Formula, Symmetry, Case, Method, Result
Mn2PtNi3, P2/m, -, PBEsol+DMFT, largest lasting magnetic moment of any d shell in the paramagnetic regime 3.644 Bohr magnetons; max. d-shell μ_inst 3.787 Bohr magnetons
Cu5Na8O10, Cm, "neutral vacancy on the Na sublattice (V_Na) (site 4 of 5), 46-atom supercell", PBEsol+DMFT, largest lasting magnetic moment of any d shell in the paramagnetic regime 0.655 Bohr magnetons; max. d-shell μ_inst 0.895 Bohr magnetons
L12 PtNi3, Pm-3m, "Au substituting for Pt, 1 in 8", PBEsol+DMFT, largest lasting magnetic moment of any d shell in the paramagnetic regime 0.348 Bohr magnetons; max. d-shell μ_inst 1.056 Bohr magnetons
Zr3Ni4As2Sb2, I-42m, -, PBEsol+DMFT, largest lasting magnetic moment of any d shell in the paramagnetic regime 0.000 Bohr magnetons; max. d-shell μ_inst 0.987 Bohr magnetons
Fe4MgTi, F-43m, "Zr substituting for Ti (Zr_Ti), 1-in-4 replacement", PBEsol+DMFT, largest lasting magnetic moment of any d shell in the paramagnetic regime 1.235 Bohr magnetons; max. d-shell μ_inst 2.122 Bohr magnetons
L12 Co3Ti, -, -, PBEsol+DMFT, largest lasting magnetic moment of any d shell in the paramagnetic regime 0.310 Bohr magnetons; max. d-shell μ_inst 1.459 Bohr magnetons
Co16Nb7W, P-43m, -, PBEsol+DMFT, largest lasting magnetic moment of any d shell in the paramagnetic regime 0.269 Bohr magnetons; max. d-shell μ_inst 1.754 Bohr magnetons; quasiparticle mass enhancement 1.397
1T-Se2V, P-3m1, "Si substituting for Se (Si_Se), 1-in-18 replacement", PBEsol+DMFT, largest lasting magnetic moment of any d shell in the paramagnetic regime 0.784 Bohr magnetons; max. d-shell μ_inst 1.996 Bohr magnetons
FeMnNi3Pt3, Pmmm, -, PBEsol+DMFT, largest lasting magnetic moment of any d shell in the paramagnetic regime 3.743 Bohr magnetons; max. d-shell μ_inst 3.879 Bohr magnetons
Cr2PtRh5, P4/mmm, dopants far apart, PBEsol+DMFT, largest lasting magnetic moment of any d shell in the paramagnetic regime 2.177 Bohr magnetons; max. d-shell μ_inst 2.922 Bohr magnetons
Fe4NiPd4, I4/mmm, -, PBEsol+DMFT, largest lasting magnetic moment of any d shell in the paramagnetic regime 2.697 Bohr magnetons; max. d-shell μ_inst 2.876 Bohr magnetons
γ-Ni2O4Si, -, -, PBEsol+DMFT, largest lasting magnetic moment of any d shell in the paramagnetic regime 1.876 Bohr magnetons; max. d-shell μ_inst 1.909 Bohr magnetons